Calculated properties

| formula | symmetry | case | theory | remark | result | experiment |
|---|---|---|---|---|---|---|
| RuIn3 | P42/mnm | - | hybrid DFT (HSE06) | - | calculated smallest direct gap 1.110 eV | - |
| MoSTe | R3m, rhombohedral | biaxially strained by +2% in the (0001) plane, cell otherwise fixed | TASK | - | calculated smallest direct gap 1.369 eV | - |
| RuSbS | P21/c | - | DFT (PBEsol) | - | calculated smallest direct gap 1.095 eV | - |
| famatinite Cu3SbS4 | I-42m | +1% uniaxial strain along [100] | hybrid DFT (HSE06) | doubtful | calculated smallest direct gap 0.807 eV | unstrained Cu3SbS4 (famatinite, I-42m): band gap = 0.74 eV (298 K) |
| RbIn4I5 | I4/m | +2.25% biaxial strain in the (001) plane | DFT (r2SCAN) | - | calculated smallest direct gap 2.148 eV | - |
| RbSe | Immm, orthorhombic | - | evGW@r2SCAN | doubtful: differences from other cells or methods may come from unequal k-meshes, smearings or other settings | calculated smallest direct gap 4.435 eV | - |
| PdTl2F6 | Fm-3m, cubic | under uniaxial strain of -2.25% in the [110] direction | hybrid DFT (HSE06) | - | calculated smallest direct gap 3.027 eV | - |
| TiRu2Sn | Fm-3m, cubic | at the lattice parameters of ZrRu2Sn | hybrid DFT (HSE06) | - | calculated smallest direct gap 0.709 eV | - |
| Si2CGe | P-4m2, tetragonal | under uniaxial strain of -0.5% in the [100] direction | hybrid DFT (HSE06) | - | calculated smallest direct gap 0.328 eV; energy relative to the unstrained cell 0.279 meV/atom; uniaxial stress, positive in tension -1.181 GPa | - |
| Mo3WO12 | Cm, monoclinic | pressure: 2 GPa | hybrid DFT (HSE06) | - | calculated smallest direct gap 2.357 eV | - |
| ScInGa2N4 | Cm, monoclinic | at the lattice parameters of ScInAl2N4 | PBE0 | - | calculated smallest direct gap 3.871 eV | - |
| InGaAlSb3 | C2221, orthorhombic | - | optB88-vdW | - | calculated smallest direct gap 0.171 eV | - |